DFT results

formula; symmetry; system; functional; remark; result
Ba3Pd2Cu2; C2/m; (010) surface, 6.6 Å film; r2SCAN meta-GGA; -; surface energy γ 0.76 J/m²
Bi4SeS; P-3m1; substitutional I impurity at the Se site, 1/6 substitution; DFT (PBEsol); -; ΔE_sub -0.45 eV
RuWO5; Pmma; (100) surface, 7.7 Å film; mBEEF; doubtful: it includes the strain energy of another functional's geometry; surface energy γ 0.80 J/m²
Hf2Zr3Se4Te6; Cm; sheet, 1 layer; rVV10; -; mean density of states in a window of roughly ±0.2 eV centred on EF 0.222 states/eV per atom